DFT results

At the MN15 level, ordered ZnSn0.5Ge0.5P2 [I-4, #82] (sheared by +3.6% between the [100] and [001] axes) shows a theoretical electronic band gap of 2.91 eV. According to HISS+SOC, YRu2GeSi [Fmm2] has a theoretical electronic band gap of 0.00 eV. At the DFT-HSE06 level, ordered Ge2.5Si0.5N4 [F-43m, #216] shows a theoretical electronic band gap of 3.29 eV. At the DFT-HSE06 level, Ge2O3S [P21, #4] shows a theoretical electronic band gap of 4.19 eV.